DFT-PBEsol gives In₄PAs₂Sb in I-42m a frequency of the lowest Γ-point optical mode (negative values denote imaginary frequencies) of 47.13 cm^-1.